compound; case; theory; remark; energy of the transition state less that on the clean surface, both relative to the gas [eV]
reaction Ir(MeCp)(chd)* → Ir(MeCp)* + chd* on Ir(111) precovered with 5.6 CO per nm²; 1.61 nm² cell, chd: 1,3-cyclohexadiene; optB88-vdW//rev-vdW-DF2; "the same calculation in rev-vdW-DF2 missed its lab check on clean surfaces' barriers; the clean surface's value is doubtful; DFT didn't follow the whole path; it binds differently on the clean surface"; -0.60
dissociation of adsorbed N2O into N2* and O* on Rh(111) bearing 1.3 hexafluoroacetylacetonate per nm²; 1.57 nm² cell, hfac: hexafluoroacetylacetonate; RPBE//rev-vdW-DF2; the clean surface's cell may differ in width; 0.18
the reaction HI* → H* + I* on Ru(0001) precovered with 2.5 acac per nm²; 1.59 nm² cell, acac: acetylacetonate; RPBE//rev-vdW-DF2; "the layer rearranges into a higher form than its reference, and a lower one may exist; a lower path, on which other bonds change too, may exist; the clean surface's value is doubtful; the saddle is mainly another motion than the bond's breaking; it binds differently on the clean surface; the clean surface's cell may differ in width"; 0.87
the reaction H2O2* → OOH* + H* on Mo(110) precovered with 2.9 (CH3)3CN per nm²; 1.75 nm² cell; optB88-vdW//rev-vdW-DF2; "the same calculation in rev-vdW-DF2 missed its lab check on clean surfaces' barriers; only an estimate, as no saddle converged; a reactant or product has no intact minimum; the clean surface's cell may differ in width; the clean surface's value is doubtful"; -0.22
the reaction AlH(CH3)2* → AlH(CH3)* + CH3* on Al-terminated RuAl(100) precovered with 13.0 F per nm²; 1.07 nm² cell; RPBE//rev-vdW-DF2; "the barrier may be too high, as the path starts above the reactants' lowest state; the saddle has no imaginary mode on a rigid slab; the surface itself rearranges; the layer rearranges into a higher form than its reference, and a lower one may exist; the saddle is mainly another motion than the bond's breaking; it binds differently on the clean surface"; 1.47